| crystal | symmetry | system | theory | remark | result |
|---|---|---|---|---|---|
| NaCl-type gallium monotelluride | - | under uniaxial strain of +1.5% in the [001] direction, other dimensions fixed | vdW-DF-cx | - | average DOS within approximately ±0.2 eV of the Fermi level 0.429 states/eV per atom; Fermi-surface average of vF 10.63 10⁵ m/s; energy relative to the unstrained structure 1.331 meV atom⁻¹; uniaxial stress (+ tensile, − compressive) 1.077 GPa |
| Y2ZrIr3 | P4/mmm | +1% biaxial strain in the (001) plane | r2SCAN | doubtful | average DOS within approximately ±0.2 eV of the Fermi level 0.520 states/eV per atom; energy relative to the unstrained structure 2.958 meV atom⁻¹ |
| Nb3Ir | Pm-3n | - | SOGGA | - | average DOS within approximately ±0.2 eV of the Fermi level 0.659 states/eV per atom; VRH shear modulus G 113.8 GPa; E_VRH 295.7 GPa; C11 467.0 GPa; C12 135.8 GPa; C44 88.11 GPa |
| UPtGa5 | P4/mmm | - | HSE06 | not the ground state | average DOS within approximately ±0.2 eV of the Fermi level 0.284 states/eV per atom; spin polarization near the Fermi level -7.35 % |
| AuInSn | #160 | - | PBEsol | - | average DOS within approximately ±0.2 eV of the Fermi level 0.432 states/eV per atom |
| Mg₄Pd₃Zn | #166 | - | r2SCAN | - | average DOS within approximately ±0.2 eV of the Fermi level 0.337 states/eV per atom; VRH shear modulus G 32.64 GPa; E_VRH 87.46 GPa; C11 158.2 GPa; C12 66.16 GPa; C13 49.17 GPa |
| Ta₃Nb₄ | #139 | - | r2SCAN | - | average DOS within approximately ±0.2 eV of the Fermi level 1.423 states/eV per atom; VRH shear modulus G 47.91 GPa; E_VRH 132.4 GPa; C11 266.5 GPa; C12 145.8 GPa; C13 148.2 GPa |
| Pd₄CuAg | #12 | using the Pd₄CuIn cell parameters | PBEsol | - | average DOS within approximately ±0.2 eV of the Fermi level 1.458 states/eV per atom |
| alpha-Ta2C | P-3m1 | - | rev-vdW-DF2 | - | average DOS within approximately ±0.2 eV of the Fermi level 0.247 states/eV per atom |
| Pt2Se3 | R-3m | - | optB88-vdW | - | average DOS within approximately ±0.2 eV of the Fermi level 0.264 states/eV per atom |
| SrCoCuGa₂ | #123 | - | optB88-vdW+SOC | - | average DOS within approximately ±0.2 eV of the Fermi level 0.415 states/eV per atom |
| Sc₅Co₄Pd | #123 | (001) plane strained biaxially by -3% | PBEsol | - | average DOS within approximately ±0.2 eV of the Fermi level 0.385 states/eV per atom; mean biaxial stress (tension positive) -7.078 GPa |